Computed values

## La2TiZnSb2O2 (space group P-4m2)
PBEsol results
formation energy: -1.81 eV/atom

## LaIrGa₅ (space group P4/mmm)
optB88-vdW results
remark: doubtful: it includes the strain energy of another functional's geometry
formation energy: -0.52 eV/atom

## TaZn3 (space group P-6m2)
PET-OMat-S (machine-learned potential) results
formation energy: 0.05 eV/atom

## MnIr₂Sn₄ (space group R3̄m)
BEEF-vdW results
remark: not the ground state
formation energy: -0.05 eV/atom

## Pt₂S₂SeTe (space group P1), P1 site ordering, fraction of unlike pairs = 50%
r2SCAN+rVV10 results
remark: doubtful: it includes the strain energy of another functional's geometry
formation energy: -0.43 eV/atom

## IrIn2 (space group Fm-3m)
RPA@r2SCAN results
formation energy: -0.23 eV/atom

## ZrV₂SnSe₈ (space group P3̄m1), ferromagnetic configuration
LDA results
remark: doubtful: it includes the strain energy of another functional's geometry
formation energy: -0.72 eV/atom

## HfV₃Ga₂C₂ (space group P3m1)
GAM results
remark: doubtful: it includes the strain energy of another functional's geometry
formation energy: -0.32 eV/atom

## Cu3Ge (space group I4/mmm)
vdW-DF-cx results
remark: doubtful: it includes the strain energy of another functional's geometry
formation energy: 0.00 eV/atom

## BaAg₂ZnSb (space group Imm2)
mBEEF results
remark: doubtful: it includes the strain energy of another functional's geometry
formation energy: -0.43 eV/atom

## RhSn₂ (space group Fddd)
MACE-MPA-0 (machine-learned potential) results
formation energy: -0.37 eV/atom

## C₁₀H₆Cl₂CuI₄N₂ (space group P1̄)
r2SCAN+D3(BJ)-ATM results
remark: doubtful: it includes the strain energy of another functional's geometry
formation energy: -0.08 eV/atom

## In₃Al₅Sb₇As (space group R3m)
PBEsol results
formation energy: -0.10 eV/atom

## Ca₃Ga₄Si₂ (space group C2/m)
PBEsol results
formation energy: -0.51 eV/atom

## HfTaSiGe (space group P2₁/m)
r²SCAN results
formation energy: -0.49 eV/atom

## Ta₂CrRu (space group P4/mmm)
vdW-DF results
formation energy: -0.30 eV/atom